First-principles data

1. TaNb2Mo3 (Cmmm), (010) surface, 4.6 Å film: HISS+SOC near-Fermi-level density of states (DOS, window half-width ≈ 0.2 eV) 0.893 states/eV per atom
2. Sc2TaNbO8 (Immm): HSE (remark: doubtful: it includes the strain energy of another functional's geometry) E<sub>mix</sub> (ref. ScTaO<sub>4</sub> and ScNbO<sub>4</sub>, both Cmmm) 0.158 meV/atom